Compound & Symmetry & Method & Remark & Formation energy per atom [eV atom⁻¹] \\
\hline
NiGeSb & R-3m, no. 166 & PET-OMat-S (machine-learned potential) & - & -0.14 \\
Mg$_2$AlSn & I4/mmm, no. 139 & PET-MAD-S 1.6 (machine-learned potential) & - & -0.05 \\
SrGeSe2 & Cm & DFT-r2SCAN & - & -1.25 \\
Hf$_4$GeSn$_3$ & P-43m, no. 215 & AM05 & doubtful: it includes the strain energy of another functional's geometry & 0.75 \\
CsYIn$_2$Br$_6$ & R3, no. 146 & MS1 & - & -1.50 \\
Al5N2As3 & R3m & DFT-HSE06 & doubtful: it includes the strain energy of another functional's geometry & -0.54 \\
Fr$_2$Rb$_4$I$_5$Br & C2/m, no. 12 & r2SCAN+SOC & doubtful: it includes the strain energy of another functional's geometry & -1.86 \\
AgAlTe$_2$ & Pmn2$_1$, no. 31 & DFT (LDA) & - & -0.22 \\
MoAu$_6$Zn & P4/mmm, no. 123 & AM05 & doubtful: it includes the strain energy of another functional's geometry & 0.21 \\
InGaO$_3$ & Cmc2$_1$, no. 36 & SevenNet-0+D3(BJ) (machine-learned potential) & - & -1.76 \\
SrAuGa$_3$ & I4mm, no. 107 & OFR2 & - & -0.56 \\
In$_2$TeSeH$_2$ & P-6m2, no. 187 & MS2 & doubtful: it includes the strain energy of another functional's geometry & 0.18 \\
YCuGa$_5$ & P4/mmm, no. 123 & MS2 & - & -0.37 \\
Ta$_5$VSn$_6$ & C2/m, no. 12 & DFT-PBEsol & - & 0.00 \\
Mg5Zn & P-6m2 & PET-MAD-S 1.6 (machine-learned potential) & - & 0.00 \\
Li$_2$ThGeSe$_4$ & P2/m, no. 10 & r2SCAN+SOC & - & -1.31 \\